formula, space group, functional, highest spin moment of any atom [μ_B]
MgMnF₄, P4/mmm, PBEsol+U, 4.716
RbBa2V3O10, P4/mmm, r2SCAN meta-GGA, 0.000